First-principles data

According to ωB97M-V//ωB97X-D3(BJ), the gas-phase dissociative electron attachment e⁻ + RhCp(CO)(PH3) → RhCp(PH3)⁻ + CO (remark: not checked against measurements; far from the other functionals) has a thermochemical threshold energy at 0 K of 1.28 eV.
According to r²SCAN+rVV10, one Xe atom in SiO₂ in non-crystalline form (most stable site in a single supercell, center 3.63 Å from the nearest unperturbed host atom, shortest guest–host distance d(Xe–O) = 3.64 Å, static) (remark: a learned potential made the glass) has a Bader charge of Xe of 0.03 e, a largest displacement of an atom of the glass of 0.01 Å and a strain energy of the glass of 0.00 eV.
According to ωB97M-V/C-PCM//B3LYP-D4, Si–N bond cleavage by aqueous OH⁻ in the silicon nitride cluster model SiH(OH)₂-NHSiH₃ (explicit solvation by 3 further H2O, 1 mol dm⁻³ etchant, by an associative mechanism) (remark: this method missed its lab check; ωB97M-V's Si-N barriers are far below those from measured etch rates) has a Gibbs energy barrier at 25 °C (largest rise from the reactants or any minimum reached first) of 47.5 kJ/mol and a log10 of the Eyring rate per bond in s⁻¹ (25 °C, 1 mol/L of etchant) of 4.5.
At the r²SCAN + T-matrix and Boltzmann transport level, a boron interstitial defect in 4H-carborundum (P6₃mc, hexagonal) (4H, q = +3, without phonon-carrier scattering, isotropic average) (remark: this method missed its lab check on dopants that give free carriers; the defect's scattering is probably a little low) shows a lattice thermal conductivity at 300 K (1e17 defects/cm³) of 428 W/(m K), a lattice thermal conductivity at 300 K (1e18 defects/cm³) of 425 W/(m K), a lattice thermal conductivity at 300 K (1e19 defects/cm³) of 400 W/(m K), a lattice thermal conductivity at 300 K (1e20 defects/cm³) of 307 W/(m K) and a lattice thermal conductivity at 300 K (1e21 defects/cm³) of 185 W/(m K).
According to r²SCAN+rVV10//rev-vdW-DF2, the reaction Al(N(CH3)2)Br2* → Al(N(CH3)2)Br* + Br* on Al-terminated Al3Ta(110) (remark: this method puts whole depositions too far uphill) has a reaction energy (each species adsorbed separately) of 0.47 eV.
According to r²SCAN-D4//ωB97X-D3(BJ), the gas-phase dissociation pyridazine → C4H3N2 (SMILES [c]1ccnnc1) + H (remark: not checked against measurements) has a bond dissociation energy at 0 K of 4.46 eV.
At the rev-vdW-DF2 level, N on Se's site in free-standing monolayer WSe2 (2H) under 2% biaxial compression (remark: such values missed their lab check) shows a transition level above valence band (+1/0) of -0.36 eV, a transition level below conduction band (+1/0) of 1.90 eV, a transition level relative to the vacuum level (+1/0) of -5.59 eV, a transition level above valence band (0/-1) of 0.57 eV, a transition level below conduction band (0/-1) of 0.98 eV and a transition level relative to the vacuum level (0/-1) of -4.67 eV.
At the LAK on r²SCAN geometries level, an In atom (with a share of the trapped electrons; neighbours O at 2.14, 2.18, 2.22 and 2.47 Å; nearest metal In at 2.93 Å; 1.75 Å from the defect) at an O vacancy (charge 0; the missing O was bonded to 2 In and 1 Zn; nearest metals In at 1.6 Å, In at 1.7 Å, Zn at 2.2 Å, Ga at 3.2 Å and Zn at 3.3 Å) in low-density amorphous structure of InGaZnO₄ at 5.24 grams per cubic centimetre (remark: such values missed their lab check, which had only other elements; a learned potential made the glass) shows a quadrupole coupling C_Q of ¹¹⁵In of -196 MHz and a field-gradient asymmetry η of 0.79.